{"compound": "clean NiSi(010) (Pnma setting, b the shortest axis)", "system": "surface Ni atom (bonded to 4 Si, and to C of the adsorbate; 0.3 Å above the adsorbate-free surface's top heavy atom; one of 2 alike) beside intact adsorbed dicobalt hexacarbonyl tert-butylacetylene, coverage 0.44 per nm²", "method": "RPBE ΔSCF on r2SCAN+rVV10 geometries", "remark": "its lab check passed, but had no case like this; the thin slab distorts; the surface is metastable, as it has a lower form; partly dissociated, with a bond stretched by over 18%; a bond of the surface opens", "Ni 2p3/2 binding energy shift relative to the substrate peak [eV]": -0.45}